crystal; space group; system; method; result
YNb2Al4; I4/mmm; (101) surface, ending in half a plane of Y over Nb; r2SCAN meta-GGA; shift of the outer Y atoms toward the vacuum, relative to the slab midplane -0.27 Å
pyrite-type IrO2; -; neutral vacant Ir site (VIr), iridium-rich environment; r2SCAN meta-GGA; defect formation energy 3.59 eV